Simulation summary

formula  system  theory  remark  log10 permeability in mol/(m s Pa) at 25 °C (dilute-gas limit, median of 5 cells)  log10 permeability in mol/(m s Pa) at 200 °C (dilute-gas limit, median of 5 cells)  log10 permeability in mol/(m s Pa) at 400 °C (dilute-gas limit, median of 5 cells)
SnO2 (amorphous)  one Kr atom  transition-state theory on PBE0-D3(BJ) on r2SCAN+rVV10 geometries  not checked against measurements; a learned potential made the glass; uncertain by an order of magnitude or more; a real film may be far more permeable; in some cells a lower path may be missing, or what the saddle joins is unconfirmed, or one of the path's saddles is unconfirmed, so the barrier may be too low, or the top is approximate, as no saddle converged  -115.0  -77.9  -59.1